Calculated properties

## ZnCoSe2 (P-4m2)
DFT (r2SCAN) results
shear modulus G: 29 GPa
elastic modulus: 75 GPa

## Sc3B4O (R-3m)
DFT (r2SCAN) results
shear modulus G: 183 GPa
elastic modulus: 418 GPa

## rhombohedral MoS2
r²SCAN+rVV10 results
shear modulus G: 39 GPa
elastic modulus: 96 GPa
experimental value: MoS2 (phase not stated): Young's modulus = 270 GPa (2D material)

## RuRh3 (R-3m)
DFT (PBEsol) results
shear modulus G: 185 GPa
elastic modulus: 463 GPa